DFT results

CdBa2Cl6 [P21/c]
functional: r2SCAN+rVV10
average Bader volume of Ba: 25.9 Å³
average Bader volume of Cd: 15.5 Å³
average Bader volume of Cl: 31.1 Å³

Ti2Y2Ge2C [I4/mmm]
functional: DFT-r2SCAN
average Bader volume of Y: 16.7 Å³
average Bader volume of Ti: 10.3 Å³
average Bader volume of Ge: 31.4 Å³
average Bader volume of C: 13.9 Å³

Sn2CuBaSe4 [Cmcm]
functional: r2SCAN+rVV10
average Bader volume of Ba: 27.4 Å³
average Bader volume of Cu: 14.3 Å³
average Bader volume of Sn: 21.5 Å³
average Bader volume of Se: 31.1 Å³

AlZn3La2Ge4 [P-4m2]
functional: DFT-r2SCAN
average Bader volume of La: 23.1 Å³
average Bader volume of Zn: 15.7 Å³
average Bader volume of Al: 12.2 Å³
average Bader volume of Ge: 24.3 Å³

Ga3PtLa4 [Pmm2]
functional: DFT-r2SCAN
average Bader volume of La: 25.8 Å³
average Bader volume of Pt: 30.9 Å³
average Bader volume of Ga: 27.8 Å³

Mg14ZrMn [Amm2]
functional: DFT-r2SCAN
average Bader volume of Mg: 17.3 Å³
average Bader volume of Zr: 61.2 Å³
average Bader volume of Mn: 47.7 Å³

LaScGa4 [P6/mmm]
functional: DFT-r2SCAN
average Bader volume of La: 23.9 Å³
average Bader volume of Sc: 12.3 Å³
average Bader volume of Ga: 21.4 Å³

V3O7 [I4/mmm]
functional: r2SCAN+U
average Bader volume of V: 6.7 Å³
average Bader volume of O: 13.4 Å³

AuCu4Ho [F-43m]
functional: DFT-r2SCAN
average Bader volume of Ho: 14.3 Å³
average Bader volume of Cu: 12.8 Å³
average Bader volume of Au: 21.4 Å³

Y2Rh3IrSi4 [P-4m2]
functional: DFT-r2SCAN
average Bader volume of Y: 14.5 Å³
average Bader volume of Rh: 20.7 Å³
average Bader volume of Ir: 22.7 Å³
average Bader volume of Si: 12.6 Å³

PtMn2Ge [P4/mmm]
functional: DFT-r2SCAN
average Bader volume of Mn: 11.0 Å³
average Bader volume of Pt: 20.7 Å³
average Bader volume of Ge: 16.3 Å³

MgAl2Te4 [I-42m]
functional: r2SCAN+rVV10
average Bader volume of Mg: 7.5 Å³
average Bader volume of Al: 8.7 Å³
average Bader volume of Te: 49.7 Å³

Bi2LaO6 [P-31m]
functional: DFT-r2SCAN
average Bader volume of La: 20.1 Å³
average Bader volume of Bi: 14.2 Å³
average Bader volume of O: 16.0 Å³

HfMn4Ga [F-43m]
functional: DFT-r2SCAN
average Bader volume of Hf: 14.5 Å³
average Bader volume of Mn: 13.7 Å³
average Bader volume of Ga: 16.8 Å³

ordered Ta0.5Nb2.5C2 [C2/m]
functional: DFT-r2SCAN
average Bader volume of Ta: 10.6 Å³
average Bader volume of Nb: 14.9 Å³
average Bader volume of C: 11.3 Å³

PdNbSe5 [Cmcm]
functional: r2SCAN+rVV10
average Bader volume of Pd: 15.6 Å³
average Bader volume of Nb: 12.5 Å³
average Bader volume of Se: 25.9 Å³

AgIr2Y2 [Immm]
functional: DFT-r2SCAN
average Bader volume of Y: 15.1 Å³
average Bader volume of Ir: 26.2 Å³
average Bader volume of Ag: 21.1 Å³

AlPt2TiLa [I-4m2]
functional: DFT-r2SCAN
average Bader volume of La: 21.3 Å³
average Bader volume of Ti: 11.0 Å³
average Bader volume of Pt: 30.1 Å³
average Bader volume of Al: 8.0 Å³

C7H3AgN2O6 [P21/c]
functional: r2SCAN+rVV10
average Bader volume of Ag: 19.4 Å³
average Bader volume of C: 9.0 Å³
average Bader volume of O: 14.4 Å³
average Bader volume of N: 6.6 Å³
average Bader volume of H: 4.3 Å³

ordered Cs0.5K1.5CuAs [Pm]
functional: r2SCAN+rVV10
average Bader volume of Cs: 36.4 Å³
average Bader volume of K: 22.7 Å³
average Bader volume of Cu: 22.7 Å³
average Bader volume of As: 40.3 Å³

CaYRhAg [P4mm]
functional: DFT-r2SCAN
average Bader volume of Ca: 14.3 Å³
average Bader volume of Y: 15.5 Å³
average Bader volume of Rh: 28.9 Å³
average Bader volume of Ag: 30.1 Å³

La4Ni3Cu [Pmm2]
functional: DFT-r2SCAN
average Bader volume of La: 24.7 Å³
average Bader volume of Ni: 21.9 Å³
average Bader volume of Cu: 22.2 Å³

Mn5VTa6 [Cmmm]
functional: DFT-r2SCAN
average Bader volume of Ta: 15.2 Å³
average Bader volume of V: 11.5 Å³
average Bader volume of Mn: 14.0 Å³

Cr4Si4O13 [P-1]
functional: r2SCAN+U
average Bader volume of Cr: 9.7 Å³
average Bader volume of Si: 2.8 Å³
average Bader volume of O: 14.1 Å³